First-principles data

* amorphous InGaZnO₄ generated with a cooling rate of 270 K/ps, Ga atom (neighbours O at 1.81, 1.82, 1.84 and 1.93 Å; nearest metal Ga at 2.90 Å; 2.45 Å from the defect) at interstitial H (charge +1; as a hydroxyl; nearest metals Ga at 2.5 Å, Zn at 2.5 Å, Ga at 2.7 Å, Ga at 3.4 Å and In at 3.4 Å): HSE06 on r2SCAN geometries (remark: such values missed their lab check; a learned potential made the glass) ⁷¹Ga quadrupole coupling C_Q (eQV_zz/h) 26.3 MHz, EFG asymmetry parameter η 0.57